DFT results

WC run on CsClF2 in R-3m, #166, neutral Cl vacancy, 32 atoms/cell finished: total magnetic moment per cell = 1 Bohr magnetons, largest single-site spin moment (m_max) = 0.214 Bohr magnetons
PBEsol run on Sn3S5Se, S-site Bi (site 2 of 2) in a sheet, substitution level 1/20 finished: total magnetic moment per cell = 1 Bohr magnetons, largest single-site spin moment (m_max) = 0.226 Bohr magnetons
mBJ run on AlAs (aluminum arsenide), neutral Al vacancy, 54 atoms/cell (remark: doubtful: the moment doesn't fit the electron count, so bands are partly filled on this k-mesh) finished: total magnetic moment per cell = 1.25 Bohr magnetons, largest single-site spin moment (m_max) = 0.141 Bohr magnetons
LDA run on Sr4N2BrI in R-3m, #166, neutral Sr self-interstitial, 32 atoms/cell finished: total magnetic moment per cell = 0.000 Bohr magnetons, largest single-site spin moment (m_max) = 0.000 Bohr magnetons